Task: estimate the LAK on r2SCAN geometries result for an O atom (bonded to 1 Ga and 3 Zn at 1.92 to 2.00 Å) in low-density amorphous InGaZnO4 (5.53 g/cm³) (defect-free, quenched sample 8) (remark: such values missed their lab check; a learned potential made the glass).
Answer: ¹⁷O quadrupole coupling constant (C_Q) -1.37 MHz